NaMgAs in P4/nmm / HSE06 hybrid DFT / theoretical energy gap 1.8 eV
molybdenum dinitride (MoN2) in P6_3/mmc, #194, +1.2% axial strain in the [11-20] direction / AM05 / theoretical energy gap 1.0 eV